{"formula": "bare Mo(110)", "case": "surface Mo atom (bonded to 10 Mo, and to F of the adsorbate; level with the adsorbate-free surface's top heavy atom; one of 5 alike) beside the adsorbed product of the step WF6 → WF5* + F*, coverage 0.89 per nm²", "xc": "PBEsol ΔSCF on r²SCAN+rVV10 geometries", "remark": "its lab check passed, but had no case like this; the product may have lower forms", "Fermi-referenced Mo 3d5/2 XPS binding energy calibrated to a single measured peak [eV]": 227.77, "Mo 3d5/2 chemical shift referenced to the substrate's own Mo 3d5/2 line [eV]": -0.12}